DFT results

Y3Si5/InP(110) interface; r2SCAN with HSE06 band edges (remark: this method failed a lab check: a barrier's change between two contacts on one III–V crystal; this method failed a lab check: a barrier's change between two nitrides or other such compounds on Si or Ge); electron barrier height: -0.0743 eV; hole barrier height: 1.41 eV
hexagonal CaP(10-10) on top of orthorhombic Sb2Se3(100); r2SCAN+rVV10; separation work: 0.979 J m⁻²; shortest interfacial contact distance: 2.59 angstrom; interface dipole barrier: -1.66 eV
P-3m1 SrMg2As2(0001) on P-3m1 La2O3(0001); r2SCAN+rVV10 with HSE06 band edges; barrier height for holes going from the film to the substrate: 2.53 eV; barrier height for electrons going from the substrate to the film: -0.885 eV
cubic Na2S(111) on top of orthorhombic SnS(100); r2SCAN+rVV10; separation work: 0.353 J m⁻²; shortest interfacial contact distance: 2.98 angstrom; interface dipole barrier: -1.17 eV
Sn/AlGaAs2(001) interface; r2SCAN; interfacial energy per unit area (γ_int): 0.451 J m⁻²
copper(I) tetracyanoborate (space group P-43m); r2SCAN; calculated bandgap: 3.46 eV
tetragonal MgF2(100) on top of orthorhombic GeSe(100); r2SCAN+rVV10; separation work: 0.213 J m⁻²; shortest interfacial contact distance: 2.94 angstrom; interface dipole barrier: 0.0352 eV
hexagonal NbSe2(0001) on top of α-Co2Si(001); r2SCAN+rVV10; separation work: 1.35 J m⁻²; shortest interfacial contact distance: 2.26 angstrom; ΔΦ (film relative to the substrate): 0.939 eV